{"formula": "hydroxylated rutile SnO2(110), with 4.7 terminal OH and 4.7 bridging OH per nm²", "case": "band of the O-H stretch of hydrogen-bonded OH bonded to two Sn (6 modes per cell), 1.3 nm² cell", "xc": "rev-vdW-DF2", "remark": "not checked against measurements", "IR intensity per cell with the field normal to the surface [km/mol]": 250}
{"formula": "IrAl", "sg": "Pm3̄m, #221", "case": "substrate-free layer, 1.06 nm thick, parallel to the (110) plane, 5 atomic layers, with 7.9 Cl atoms/nm² adsorbed in an ordered layer on the top face", "xc": "r2SCAN meta-GGA", "vertical distance of chlorine above the slab's uppermost atom [Å]": 1.78, "shortest Cl(ads)–Al interatomic distance [Å]": 2.48, "shortest Cl(ads)–Ir interatomic distance [Å]": 2.49, "shortest distance from adsorbed Cl to Cl [Å]": 2.99}
{"formula": "P42/nmc HfO₂ containing 6.25 cation% Y, compensating O vacancies on 1.56% and further uncompensated O vacancies on 1.56% of the O sites", "case": "stress-free, one quasi-random Hf30Y2O62 cell", "xc": "r2SCAN meta-GGA", "remark": "not checked against measurements; the tetragonal cell is distorted, and is tetragonal only on average", "shortest edge length of the pseudo-cubic unit cell [Å]": 5.086, "intermediate pseudocubic lattice constant [Å]": 5.100, "max(apc, bpc, cpc) [Å]": 5.178}
{"formula": "otherwise hydrogen-covered silicon (001)-(2×1) surface with SB steps in the rebonded configuration", "case": "reaction Si4H10(g) → Si2H5* + Si2H5* (dissociative adsorption) at two neighbouring rebonded atoms at a step's foot (bare Si and bare Si), 4.73 nm² cell", "xc": "r²SCAN+rVV10", "Si-Si distance at the transition state (a bond that the reaction forms, shorter of two) [Å]": 2.81, "Si-Si distance at the transition state (a bond that the reaction forms, longer of two) [Å]": 3.25, "TS bond length of the Si–Si bond that is cleaved [Å]": 2.36, "lower bound on the imaginary mode frequency at the first-order saddle point [cm⁻¹]": 109}
{"formula": "hydrogenated amorphous silicon carbide (SiC:H) with 42% H (modelled as Si40C44H60)", "case": "reaction Si-CH3 + H2O → Si-OH + CH4 of one molecule with one Si-CH3 bond, at one 1.85 Å bond picked for a low transition state, with the attacked Si bonded to 4 C, and the leaving C to 3 H and 1 Si at angles of 105°, 111° and 116° to the bond", "xc": "transition-state theory on r²SCAN+rVV10", "remark": "not checked against measurements; the glass is a bond-switching model; may be several orders of magnitude too high; no tunnelling or back reaction", "log10 of the first-order rate constant in s⁻¹ at 25 °C for a molecule adjacent to the bond": -22.3, "log10 of the rate in s⁻¹, normalized per bond, at the equilibrium gas loading for 1 bar and 25 °C": -22.4}
{"formula": "reaction of MoO₂Cl₂ with HCOOH to form MoO₂(HCOO)Cl and HCl in the gas phase", "xc": "ωB97X-D3(BJ)", "ΔS of reaction at 1 bar and 298 K [J/(mol K)]": -25.0, "zero-point energy correction to the reaction enthalpy [kJ/mol]": -11.0}
{"formula": "copper (111) surface, bare before adsorption, with 4.6 × 10¹⁴ F atoms/cm² adsorbed", "case": "removal of one surface atom as CuF(g), 0.66 nm² cell", "xc": "rev-vdW-DF2//r²SCAN+rVV10", "remark": "not checked against measurements; an upper bound", "lowest-energy removal cost among the sites examined, any ligands taken off the surface [eV]": 3.66}
{"formula": "O* + NH₂* → OH* + NH* on Al-terminated RuAl(100)", "xc": "harmonic transition-state theory on r²SCAN+rVV10//rev-vdW-DF2", "remark": "the same calculation in rev-vdW-DF2 missed its lab check on barriers; a lower minimum lies just before the saddle", "base-10 logarithm of the per-site forward rate constant in s⁻¹ at 200 °C and unit coverages": 7.7, "base-10 logarithm of the per-site forward rate constant in s⁻¹ at 300 °C and unit coverages": 8.7, "base-10 logarithm of the per-site forward rate constant in s⁻¹ at 400 °C and unit coverages": 9.4}
{"formula": "MoCl₃(ads) → MoCl₂(ads) + Cl(ads) on Si-terminated Mo₃Si(110)", "xc": "optB88-vdW//rev-vdW-DF2", "remark": "the same calculation in rev-vdW-DF2 missed its lab check; no saddle was found on the path", "E_max(proposed path) − E(adsorbed reactant) [eV]": 0.20}
{"formula": "scission of the Si–N bond in a corner SiH-NH moiety of the Si₄(NH)₆ cage, a molecular model of silicon nitride with H substituents at the remaining corners, by aqueous F⁻", "case": "3 further explicit waters, etchant at 1 mol/L, associative path", "xc": "LC-ωPBE-D3(BJ)/SMD//B3LYP-D4", "remark": "this method missed its lab check; in ωB97M-V/SMD it lies below a neighboring minimum, so is no barrier from that side", "free energy of the third transition state (Si-N bond breaking) with respect to the isolated reactants at 25 °C [kJ/mol]": 36.1}
{"formula": "otherwise H-covered Si(001)-2×1", "case": "reaction C2H2(g) → C2H2* (addition to dangling bonds; one C atom bonds to each site) at the two atoms of one dimer (bare Ge and bare Ge), 2.36 nm² cell", "xc": "r²SCAN+rVV10", "ZPE correction to the activation barrier, relative to the adsorbed state [eV]": -0.02, "ΔZPE of the transition state relative to the separated reactants [eV]": 0.01, "ZPE correction to the adsorption energy of the unreacted adsorbed state [eV]": 0.03, "ZPE contribution to the overall reaction energy, from the separated reactants to the product [eV]": 0.13}
{"formula": "amorphous indium gallium zinc oxide with an atomic ratio of In:Ga:Zn = 1:1:2", "case": "Zn atom (bonded to 5 O; 2.60 Å from the defect) at interstitial H (charge +1; as a hydroxyl; nearest metals Zn at 2.5 Å, Zn at 2.6 Å, Zn at 2.6 Å, Zn at 2.9 Å and Zn at 3.0 Å)", "xc": "LAK on r²SCAN geometries", "remark": "such values missed their lab check; a learned potential made the glass; includes a lasting rearrangement of the glass", "⁶⁷Zn NQCC (C_Q) [MHz]": -27.8}
{"formula": "the reaction AlBrI2* → AlI2* + Br* on Al-terminated γ-TiAl(110)", "xc": "rev-vdW-DF2", "remark": "this method missed its lab check", "Ea from the adsorbed reactant [eV]": 0.07, "transition-state energy referenced to the vapour-phase reactant [eV]": -2.19}
{"formula": "silanol-terminated SiO₂(101) in the α-cristobalite structure, αOH = 4.9 OH/nm² (single silanols only)", "case": "reaction O-Hf(C5H5)(NMe2)2* + H → O-Hf(C5H5)(NMe2)* + HNMe2 (ligand's removal by a hydrogen atom; following O-H* + HfCp(NMe2)3 → O-Hf(C5H5)(NMe2)2* + HNMe2; the grafted Hf is bonded to one O of the surface), 1.63 nm² cell", "xc": "r²SCAN+rVV10", "remark": "not checked against measurements; the surface has already gained unpaired spins", "activation energy from the adsorbed state [eV]": 0.26}
{"formula": "isolated system of one neutral niobium atom and one neutral silver atom", "case": "lowest electronic state found", "xc": "scalar-relativistic r²SCAN", "highest occupied orbital eigenvalue εH at 2.2 Å [eV]": -3.84, "highest occupied orbital eigenvalue εH at 2.4 Å [eV]": -3.85}
{"formula": "single interstitial Ru atom in a-LaAlO₃", "case": "charge +2, mean over cells", "xc": "r²SCAN+rVV10 on r²SCAN geometries", "remark": "not checked against measurements; a learned potential made the glass; a lower path may be missing", "migration barrier over 10 Å from the lowest-energy site [eV]": 3.39}